Simulation summary

derived from AMSET without the carriers' screening of phonons (r2SCAN's bands fitted to HSE06's, with spin-orbit coupling), and from the phonons' Boltzmann equation (r2SCAN+rVV10) run on Ga4 Sb2 Se1 Si1 (space group I-42m) finished: ZT_max (p-type, T = 600 K, κ_ph scaled from 300 K) = 0.319
r²SCAN run on Ba2 Ca1 O6 U1 (space group P21/c) finished: largest principal value of the r2SCAN BTE lattice thermal conductivity tensor at 300 K = 1.60 W/m·K
Eliashberg theory (on r2SCAN's linear response, with PBEsol's spin-orbit correction) run on Al2 Au10 Ca1 (space group Fmmm) finished: r2SCAN electronic specific heat coefficient γ, including any spin-orbit correction = 15.53 mJ/(mol K²), anisotropic Eliashberg T_c (r2SCAN, with any spin-orbit correction) = 1.4 K, electron-phonon coupling constant λ = 0.67, superconducting T_c within the isotropic approximation to Eliashberg theory = 1.3 K, clean-limit London penetration depth (r2SCAN, with any spin-orbit correction) = 56 nm, coherence length ξ of the defect-free superconductor from r2SCAN, with any correction for spin-orbit interaction = 437 nm
r²SCAN run on Ba1 In2 S2 Te2 (space group Cccm) finished: G = 14 GPa, Young's modulus = 35 GPa